DFT results

1. Cs2KTlBr6 (Fm-3m): r2SCAN+SOC spin splitting of the valence band 0.00 meV, k-linear spin-splitting coefficient of the valence band 0.00 eV Å, CB spin splitting 0.00 meV, conduction-band spin-splitting coefficient α 0.00 eV Å
2. NbSr3As3O (Pnma): r2SCAN+SOC spin splitting of the valence band 0.00 meV, k-linear spin-splitting coefficient of the valence band 0.00 eV Å, CB spin splitting 0.00 meV, conduction-band spin-splitting coefficient α 0.00 eV Å
3. Mg2GeTe4 (Pnma): r2SCAN+SOC spin splitting of the valence band 0.00 meV, k-linear spin-splitting coefficient of the valence band 0.00 eV Å, CB spin splitting 0.00 meV, conduction-band spin-splitting coefficient α 0.00 eV Å
4. C6H10O (P212121): r2SCAN+SOC spin splitting of the valence band 0.00 meV, CB spin splitting 1 meV
5. C10H10Br2N6O2Zn (P21/m): r2SCAN+SOC spin splitting of the valence band 0.00 meV, k-linear spin-splitting coefficient of the valence band 0.00 eV Å, CB spin splitting 0.00 meV, conduction-band spin-splitting coefficient α 0.00 eV Å
6. Rb2P2S6 (Immm): r2SCAN+SOC spin splitting of the valence band 0.00 meV, k-linear spin-splitting coefficient of the valence band 0.00 eV Å, CB spin splitting 0.00 meV, conduction-band spin-splitting coefficient α 0.00 eV Å
7. K5PaO5 (C2/m): r2SCAN+SOC spin splitting of the valence band 0.00 meV, k-linear spin-splitting coefficient of the valence band 0.00 eV Å, CB spin splitting 0.00 meV, conduction-band spin-splitting coefficient α 0.00 eV Å
8. ordered Hg0.5Zn0.5S (R3m): r2SCAN+SOC spin splitting of the valence band 0.00 meV, k-linear spin-splitting coefficient of the valence band 0.08 eV Å, CB spin splitting 0.00 meV, conduction-band spin-splitting coefficient α 0.09 eV Å
9. AuLa3SiS7 (P63): r2SCAN+SOC spin splitting of the valence band 9 meV, CB spin splitting 0.00 meV
10. ZrFr2I6 (Fm-3m): r2SCAN+SOC spin splitting of the valence band 0.00 meV, k-linear spin-splitting coefficient of the valence band 0.00 eV Å, CB spin splitting 0.00 meV, conduction-band spin-splitting coefficient α 0.00 eV Å
11. KLi2CuI4 (I-42m): r2SCAN+SOC spin splitting of the valence band 67 meV, CB spin splitting 0.00 meV
12. Na5TlO4 (Pbca): r2SCAN+SOC spin splitting of the valence band 0.00 meV, k-linear spin-splitting coefficient of the valence band 0.00 eV Å, CB spin splitting 0.00 meV, conduction-band spin-splitting coefficient α 0.00 eV Å
13. ilmenite-type LiNbO3 (R-3): r2SCAN+SOC spin splitting of the valence band 0.00 meV, k-linear spin-splitting coefficient of the valence band 0.00 eV Å, CB spin splitting 0.00 meV, conduction-band spin-splitting coefficient α 0.00 eV Å
14. SnLaCsSe3 (P21/m): r2SCAN+SOC spin splitting of the valence band 0.00 meV, k-linear spin-splitting coefficient of the valence band 0.00 eV Å, CB spin splitting 0.00 meV, conduction-band spin-splitting coefficient α 0.00 eV Å
15. InScPbCl6 (P312): r2SCAN+SOC spin splitting of the valence band 5 meV, k-linear spin-splitting coefficient of the valence band 0.06 eV Å, CB spin splitting 110 meV
16. MgSb4Se7 (P-3m1): r2SCAN+SOC spin splitting of the valence band 0.00 meV, k-linear spin-splitting coefficient of the valence band 0.00 eV Å, CB spin splitting 0.00 meV, conduction-band spin-splitting coefficient α 0.00 eV Å
17. Ba5Sb2O2 (C2/m): r2SCAN+SOC spin splitting of the valence band 0.00 meV, k-linear spin-splitting coefficient of the valence band 0.00 eV Å, CB spin splitting 0.00 meV, conduction-band spin-splitting coefficient α 0.00 eV Å
18. 6H-cadmium(II) iodide (P-3m1): r2SCAN+SOC spin splitting of the valence band 0.00 meV, k-linear spin-splitting coefficient of the valence band 0.00 eV Å, CB spin splitting 0.00 meV, conduction-band spin-splitting coefficient α 0.00 eV Å
19. RaNaH3 (Pm-3m): r2SCAN+SOC spin splitting of the valence band 0.00 meV, k-linear spin-splitting coefficient of the valence band 0.00 eV Å, CB spin splitting 0.00 meV, conduction-band spin-splitting coefficient α 0.00 eV Å
20. Au3K5Rb2O2 (I4/mmm): r2SCAN+SOC spin splitting of the valence band 0.00 meV, k-linear spin-splitting coefficient of the valence band 0.00 eV Å, CB spin splitting 0.00 meV, conduction-band spin-splitting coefficient α 0.00 eV Å
21. Na2Ge2Se5 (Pna21): r2SCAN+SOC spin splitting of the valence band 0.00 meV, CB spin splitting 0.00 meV, conduction-band spin-splitting coefficient α 0.08 eV Å
22. BiMg3Sb (P-1): r2SCAN+SOC spin splitting of the valence band 0.00 meV, k-linear spin-splitting coefficient of the valence band 0.00 eV Å, CB spin splitting 0.00 meV, conduction-band spin-splitting coefficient α 0.00 eV Å
23. Zr2O3 (dizirconium trioxide) (Pnma): r2SCAN+SOC spin splitting of the valence band 0.00 meV, k-linear spin-splitting coefficient of the valence band 0.00 eV Å, CB spin splitting 0.00 meV, conduction-band spin-splitting coefficient α 0.00 eV Å
24. C8H13CdCl2N5O4 (P-1): r2SCAN+SOC spin splitting of the valence band 0.00 meV, k-linear spin-splitting coefficient of the valence band 0.00 eV Å, CB spin splitting 0.00 meV, conduction-band spin-splitting coefficient α 0.00 eV Å
25. H5IO6 (P21/c): r2SCAN+SOC spin splitting of the valence band 0.00 meV, k-linear spin-splitting coefficient of the valence band 0.00 eV Å, CB spin splitting 0.00 meV, conduction-band spin-splitting coefficient α 0.00 eV Å
26. C13H12Br2N2Zn (P-1): r2SCAN+SOC spin splitting of the valence band 0.00 meV, k-linear spin-splitting coefficient of the valence band 0.00 eV Å, CB spin splitting 0.00 meV, conduction-band spin-splitting coefficient α 0.00 eV Å
27. RbNaMgTe2 (I-4m2): r2SCAN+SOC spin splitting of the valence band 130 meV, CB spin splitting 0.00 meV, conduction-band spin-splitting coefficient α 0.08 eV Å
28. MgScInI6 (P312): r2SCAN+SOC spin splitting of the valence band 9 meV, k-linear spin-splitting coefficient of the valence band 0.23 eV Å, CB spin splitting 0.00 meV
29. LaHIBr (R3m): r2SCAN+SOC spin splitting of the valence band 250 meV, CB spin splitting 0.00 meV, conduction-band spin-splitting coefficient α 0.07 eV Å
30. LuBi3O6 (R-3): r2SCAN+SOC spin splitting of the valence band 0.00 meV, k-linear spin-splitting coefficient of the valence band 0.00 eV Å, CB spin splitting 0.00 meV, conduction-band spin-splitting coefficient α 0.00 eV Å
31. Pb2Rb2TeO6 (C2/m): r2SCAN+SOC spin splitting of the valence band 0.00 meV, k-linear spin-splitting coefficient of the valence band 0.00 eV Å, CB spin splitting 0.00 meV, conduction-band spin-splitting coefficient α 0.00 eV Å
32. AlSr3N3 (P63/m): r2SCAN+SOC spin splitting of the valence band 0.00 meV, k-linear spin-splitting coefficient of the valence band 0.00 eV Å, CB spin splitting 0.00 meV, conduction-band spin-splitting coefficient α 0.00 eV Å